Calculated properties

Compound & Symmetry & Case & Method & Remark & Result \\
\hline
bare, unpassivated (110) InP & - & C atom (in C2H6N; bonded to 3 H and N; one of 2 alike) of the adsorbed product of the step Ti(NMe2)4 → Ti(NMe2)3* + NMe2*, areal coverage of 0.68 per square nanometer & r2SCAN on r2SCAN+rVV10 geometries & the product may have lower forms & atoms-in-molecules (AIM) charge on C in the ground state 0.43 e; atoms-in-molecules (AIM) charge on C with the core vacancy present and its charge counted -0.75 e; core-hole-induced increase in the adsorbate's Bader electron count (overestimates CT) 0.20 \\
bare Ru(0001) & - & C atom (bonded to 2 H, N and C; C-N 1.47 Å, C-C 1.53 Å; one of 3 alike) of intact adsorbed Zr(NEtMe)4, coverage 0.63 per nm² & r2SCAN on r2SCAN+rVV10 geometries & - & atoms-in-molecules (AIM) charge on C in the ground state 0.33 e; atoms-in-molecules (AIM) charge on C with the core vacancy present and its charge counted -0.75 e; core-hole-induced increase in the adsorbate's Bader electron count (overestimates CT) 0.57; spread of initial-state C 1s binding-energy shifts over like sites (maximum minus minimum) 0.07 eV \\
hydroxyl-covered monoclinic ZrO2(-111) with a bridging OH density of 4.5 × 10¹⁴ cm⁻² & - & C atom (bonded to 2 H and 2 C; one of 2 alike) of intact adsorbed BuSH, areal coverage of 0.75 per square nanometer & r2SCAN on r2SCAN+rVV10 geometries & at best metastable, as a reacted form is lower; a bond of the surface opens & atoms-in-molecules (AIM) charge on C in the ground state 0.03 e; atoms-in-molecules (AIM) charge on C with the core vacancy present and its charge counted -1.08 e; core-hole-induced increase in the adsorbate's Bader electron count (overestimates CT) 0.11; spread of initial-state C 1s binding-energy shifts over like sites (maximum minus minimum) 0.10 eV \\
4H-SiC & P63mc & C on Si's site next to N on C's site, 4H polytype, charge -1, on the Si site with 4 C at 1.88 to 1.89 Å and the C site with 4 Si at 1.88 to 1.90 Å, atom: C with 3 C at 1.61 to 1.62 Å, part of the defect & r2SCAN & - & QTAIM atomic charge of C in the ground state -0.30 e \\
amorphous Al2O3 with 7.2 OH groups/nm² & - & C atom (bonded to H and 2 C; C-C 1.38 to 1.43 Å; one of 4 alike) of adsorbed MgCp2 (with a ligand detached from its metal), areal coverage of 0.90 per square nanometer & r2SCAN on r2SCAN+rVV10 geometries & one small patch, and a learned potential made the glass; the surface is metastable, as it has a lower form; partly dissociated, with a bond stretched by over 18%; a bond of the surface opens & atoms-in-molecules (AIM) charge on C in the ground state -0.11 e; atoms-in-molecules (AIM) charge on C with the core vacancy present and its charge counted -1.25 e; core-hole-induced increase in the adsorbate's Bader electron count (overestimates CT) 0.13; spread of initial-state C 1s binding-energy shifts over like sites (maximum minus minimum) 0.20 eV \\
clean Ta(110) & - & C atom (in C4F2; bonded to C, and to 4 Ta of the surface) of reacted hexafluorobutadiene (split into 4 × F (on Ta) and C4F2 (on Ta)), areal coverage of 0.81 per square nanometer & r2SCAN on r2SCAN+rVV10 geometries & other products may be lower & atoms-in-molecules (AIM) charge on C in the ground state -0.84 e; atoms-in-molecules (AIM) charge on C with the core vacancy present and its charge counted -1.46 e; core-hole-induced increase in the adsorbate's Bader electron count (overestimates CT) 0.94 \\
bare (010) surface of NiSi (space group Pnma, b < a and b < c) & - & C atom (bonded to 3 H and N; C-N 1.45 Å; one of 8 alike) of intact adsorbed Ta(NMe2)5, areal coverage of 0.44 per square nanometer & r2SCAN on r2SCAN+rVV10 geometries & the thin slab distorts; the surface is metastable, as it has a lower form; at best metastable, as a reacted form is lower & atoms-in-molecules (AIM) charge on C in the ground state 0.36 e; spread of initial-state C 1s binding-energy shifts over like sites (maximum minus minimum) 0.68 eV \\
bare β-Ga2O3(010) & - & C atom (in C6H18HfN3; bonded to 3 H and N; 2.0 Å above the adsorbate-free surface's top heavy atom; one of 5 alike) of the adsorbed product of the step Hf(NMe2)4 → Hf(NMe2)3* + NMe2*, coverage 0.73 per nm² & r2SCAN on r2SCAN+rVV10 geometries & the surface is metastable, as it has a lower form; the product may have lower forms & atoms-in-molecules (AIM) charge on C in the ground state 0.28 e; atoms-in-molecules (AIM) charge on C with the core vacancy present and its charge counted -0.81 e; core-hole-induced increase in the adsorbate's Bader electron count (overestimates CT) 0.17; spread of initial-state C 1s binding-energy shifts over like sites (maximum minus minimum) 0.16 eV \\